First-principles data

1. KCoMnAs2 (space group I-4m2), neutral Mn vacancy, 25-atom cell, from the pure elements: MACE-MPA-0 (machine-learned potential) formation enthalpy 1.18 eV
2. ordered Hf$_{1.5}$Zr$_{0.5}$Mo$_{0.5}$W$_{0.5}$N$_{3}$ (space group R3, rhombohedral): SevenNet-0 (machine-learned potential) elastic Debye temperature θ$_{D}$ 428.5 K
3. CoAgAl (space group P3m1, trigonal), (11$\bar{2}$0) slab, 7.0 Å thick layer: DFT (PBE) E$_{surf}$ 1.12 J/m2
4. ordered Ge$_{1.5}$Sn$_{1.5}$N$_{4}$ (space group R$\bar{3}$m, rhombohedral): DFT (PBE) elastic constant C$_{44}$ 97.96 GPa, highest Gamma-point phonon wavenumber of the calculated cell 763.4 cm^-1, VRH Poisson's ratio 0.249, estimated Vickers hardness (empirical correlation) 16.40 GPa, polycrystalline longitudinal sound velocity 6.907 km/s, shear sound speed (polycrystalline) 3.994 km/s
5. Li$_{2}$GaPTe (space group P4/mmm, tetragonal), (110) slab, 7.6 Å thick layer: DFT-LDA (remark: doubtful) DOS within ~0.2 eV of E$_{F}$ 0.396 states/eV per atom
6. MgZn$_{2}$Se$_{3}$ (space group Imm2, orthorhombic), (010) slab, 18.3 Å thick layer: DFT (r2SCAN) ionisation energy 6.35 eV
7. ordered LiTa$_{0.5}$Nb$_{0.5}$O$_{3}$ (space group Amm2, orthorhombic), substitutional W on the Ta site (W$_{Ta}$), site fraction 1/4: DFT (PBE) (remark: doubtful) max. atomic spin moment m$_{s}$ 0.619 μ_B
8. Ni3Pd (space group Pmmn), (100) surface, 4.2 Å film: MEAM (force field) E$_{surf}$ 1.48 J/m2
9. ordered MoS$_{1.75}$Se$_{0.25}$ (space group Cm, monoclinic), substitutional Cl on the S site (Cl$_{S}$) (site 2 of 7), 7.14% Cl doping: PBE+D3(BJ) unit-cell edge length a 25.01 Å, b 3.161 Å, c lattice constant 5.478 Å, average distance from the impurity site to the 3 nearest atoms 2.489 Å, relative change in volume per atom -0.084 %
10. Pt$_{3}$S$_{2}$Se$_{4}$ (space group P3m1, trigonal), neutral Pt vacancy (V$_{Pt}$) (site 2 of 3), 36-atom supercell, referenced to the pure elements: MACE-MPA-0 (machine-learned potential) (remark: doubtful: it includes the strain energy of another functional's geometry) formation enthalpy 2.04 eV
11. NbSSe (space group R3m), sheet, 1 layer: PBE+D2 DOS within ~0.2 eV of E$_{F}$ 0.903 states/eV per atom
12. SnO (stannous oxide) (space group Pmn2$_{1}$, orthorhombic), two-dimensional (2D) nanosheet, 1L: rev-vdW-DF2 cleavage energy 0.30 J/m2
13. ZnGeN$_{2}$ (zinc germanium nitride) (space group P2$_{1}$/c, monoclinic), (010) slab, 12.7 Å thick layer: DFT-LDA (remark: doubtful: it includes the strain energy of another functional's geometry) E$_{surf}$ 1.55 J/m2
14. NbMn$_{2}$Al (space group Fm$\bar{3}$m, cubic): DFT (PBE) unit-cell edge length a 5.998 Å, crystal density 7.073 g cm⁻³, average nearest-neighbor distance 2.597 Å, min. internuclear distance 2.597 Å
15. ordered Ga$_{0.4}$Al$_{0.6}$P$_{0.4}$As$_{0.6}$ (space group Cm, monoclinic), (010) slab, 4.0 Å thick layer: DFT-LDA (remark: doubtful: it includes the strain energy of another functional's geometry) E$_{surf}$ 0.80 J/m2
16. zinc blende cadmium sulphide (space group F$\bar{4}$3m, cubic), (110) slab, 6.2 Å thick layer: DFT (PBEsol) E$_{surf}$ 0.46 J/m2